Calculated properties

| Compound | Space group | Method | Result |
|---|---|---|---|
| Fe2PdCo6 | C2/m | PBEsol | ρ_calc 9.463 g cm⁻³; average nearest-neighbor distance 2.445 angstrom; length of lattice vector a 7.940 angstrom; b-axis length 3.539 angstrom; lattice parameter c 7.536 angstrom; lattice angle β of the conventional cell 108.7 degrees |
| La3YSn4 | Cm | r²SCAN | ρ_calc 6.534 g cm⁻³; average nearest-neighbor distance 3.148 angstrom; length of lattice vector a 9.513 angstrom; b-axis length 8.824 angstrom; lattice parameter c 6.397 angstrom; lattice angle β of the conventional cell 111.9 degrees |
| Au1 Cu3 Pd1 | Cm | r²SCAN | ρ_calc 12.14 g cm⁻³; average nearest-neighbor distance 2.598 angstrom; length of lattice vector a 8.293 angstrom; b-axis length 3.813 angstrom; lattice parameter c 5.863 angstrom; lattice angle β of the conventional cell 133.2 degrees |
| Ca1 Hf2 Sb4 Sr1 | P2/m | r²SCAN | ρ_calc 6.936 g cm⁻³; average nearest-neighbor distance 3.002 angstrom; mean nearest-neighbour (NN) distance of calcium for a coordination number of 6 3.216 angstrom; mean nearest-neighbour (NN) distance of strontium for a coordination number of 6 3.248 angstrom |
| Ba9BiAs2O3 | P-3m1 | r²SCAN | ρ_calc 5.952 g cm⁻³; average nearest-neighbor distance 2.885 angstrom; length of lattice vector a 7.567 angstrom; lattice parameter c 9.241 angstrom; mean nearest-neighbour (NN) distance of bismuth for a coordination number of 12 3.807 angstrom; mean nearest-neighbour (NN) distance of arsenic for a coordination number of 12 3.767 angstrom |
| Al2 C4 Hg1 In1 Nb8 | Imm2 | r²SCAN | ρ_calc 7.921 g cm⁻³; average nearest-neighbor distance 2.371 angstrom; length of lattice vector a 3.150 angstrom; b-axis length 28.29 angstrom; lattice parameter c 5.460 angstrom; mean nearest-neighbour (NN) distance of mercury for a coordination number of 12 3.097 angstrom |
| B2 Fe1 La1 Pt1 | F222 | r²SCAN | ρ_calc 9.290 g cm⁻³; average nearest-neighbor distance 2.302 angstrom; mean nearest-neighbour (NN) distance of platinum for a coordination number of 4 2.090 angstrom |
| Cs2TaVCl12 | P2/m | HSE06 | ρ_calc 2.759 g cm⁻³; average nearest-neighbor distance 2.477 angstrom; length of lattice vector a 8.289 angstrom; b-axis length 7.553 angstrom; lattice parameter c 9.133 angstrom; lattice angle β of the conventional cell 103.6 degrees |
| C4 Mo1 Zr4 | I4/m | r²SCAN | ρ_calc 6.837 g cm⁻³; average nearest-neighbor distance 2.202 angstrom; length of lattice vector a 7.220 angstrom; lattice parameter c 4.743 angstrom; mean nearest-neighbour (NN) distance of zirconium for a coordination number of 5 2.326 angstrom |
| BiSb6As | R3m | r²SCAN | ρ_calc 6.739 g cm⁻³; average nearest-neighbor distance 2.845 angstrom; length of lattice vector a 8.608 angstrom; lattice parameter c 11.69 angstrom; mean nearest-neighbour (NN) distance of bismuth for a coordination number of 6 3.172 angstrom; mean nearest-neighbour (NN) distance of arsenic for a coordination number of 6 3.185 angstrom |
| Co1 Ni1 | P2/m | r²SCAN | ρ_calc 9.211 g cm⁻³; average nearest-neighbor distance 2.437 angstrom; length of lattice vector a 6.049 angstrom; b-axis length 2.443 angstrom; lattice parameter c 8.611 angstrom; lattice angle β of the conventional cell 90.92 degrees |
| Cd1 S3 Se2 Zn4 | Immm | r²SCAN | ρ_calc 5.757 g cm⁻³; average nearest-neighbor distance 2.564 angstrom; length of lattice vector a 3.694 angstrom; b-axis length 5.277 angstrom; lattice parameter c 18.58 angstrom; mean nearest-neighbour (NN) distance of cadmium for a coordination number of 6 2.675 angstrom |
| Hf2 N2 Nb1 Ta1 | P4mm | r²SCAN | ρ_calc 12.95 g cm⁻³; average nearest-neighbor distance 2.173 angstrom; ⟨dNN⟩ for Nb 2.180 angstrom; ⟨dNN⟩ for Ta 2.158 angstrom |
| Co2WSiGe | Cmcm | r²SCAN | ρ_calc 10.54 g cm⁻³; average nearest-neighbor distance 2.313 angstrom; length of lattice vector a 5.041 angstrom; b-axis length 10.01 angstrom; lattice parameter c 5.025 angstrom; mean nearest-neighbour (NN) distance of silicon for a coordination number of 5 2.220 angstrom |
| Al2 Co1 Pd6 | Fmmm | r²SCAN | ρ_calc 9.755 g cm⁻³; average nearest-neighbor distance 2.552 angstrom; mean nearest-neighbour (NN) distance of palladium for a coordination number of 12 2.768 angstrom |
| Au1 Ca3 Ge1 In3 Si1 | P-6 | r²SCAN | ρ_calc 6.028 g cm⁻³; average nearest-neighbor distance 2.896 angstrom; length of lattice vector a 7.346 angstrom; lattice parameter c 4.494 angstrom; mean nearest-neighbour (NN) distance of germanium for a coordination number of 9 3.039 angstrom; mean nearest-neighbour (NN) distance of silicon for a coordination number of 9 3.027 angstrom |